DFT results

r2SCAN predicts that a MoTa4C4(10-12) slab in P3m1, trigonal has a surface energy of 2.32 J/m². r2SCAN gives a Cu3TeS3Cl(0001) slab in R3m, rhombohedral (remark: may be polar) a surface energy of 0.30 J/m². r2SCAN+rVV10 gives the (10-11) surface of BaGdO2 in R-3m a surface energy of 0.86 J/m². r2SCAN+rVV10 predicts that the (22-1) surface of AlSbI6 in C2/m has a surface energy of 0.13 J/m². r2SCAN predicts that the (10-10) surface of LuInO3 in P63cm has a surface energy of 1.24 J/m². r2SCAN predicts that a VHf7Sr8N16(31-1) slab in C2/m, monoclinic has a surface energy of 1.17 J/m². r2SCAN gives an Au13Pt2(11-3) slab in P-1, triclinic a surface energy of 1.00 J/m². r2SCAN gives a ZnRb2GeTe4(211) slab in I-42m, tetragonal a surface energy of 0.25 J/m².